Within transition-state theory on ωB97M-V//r2SCAN+rVV10, bis(ethylcyclopentadienyl)ruthenium adsorbed on a full inhibitor layer of (dimethylamino)trimethylsilane (bound by SiMe3(NMe2) + H* → SiC3H9* + C2H7N; 3.0 per nm²), less one molecule per cell, on hydroxylated monoclinic ZrO2(-111), with 4.5 bridging OH per nm² (1.33 nm² cell) (remark: not checked against measurements; with estimated vibrations) is found to have a Arrhenius activation energy of molecular desorption (250 °C) of 1.16 eV, a log10 of the rate constant of molecular desorption in s⁻¹ (150 °C) of 4.4, a log10 of the rate constant of molecular desorption in s⁻¹ (250 °C) of 7.1 and a log10 of the rate constant of molecular desorption in s⁻¹ (350 °C) of 8.8. Ta at an interstitial site in IGZO (ZnInGaO$_{4}$) (R3m) was studied in r²SCAN (remark: the guest may have taken a host atom's site; this charge state isn't settled), where its Bader charge of the Ta atom (defect charge +5) equals 3.05 e.